Calculated properties

compound & space group & system & measured & theory & remark & computed band-gap energy [eV] \\
\hline
LaPdGeP & No. 129 & - & - & v2-sregTM & - & 0.00 \\
MgIrO4 & No. 14 & - & - & LDA & - & 0.00 \\
U2Pt2In(100) surface & No. 127 & 3.8 Å film & bulk U2Pt2In (U3Si2 type, P4/mbm): band gap 0 eV (a metal, no gap) & PBEsol+D3(BJ)-ATM & not the ground state & 0.00 \\
VPd2NiGe2 & No. 11 & - & - & HSE06 & - & 0.00 \\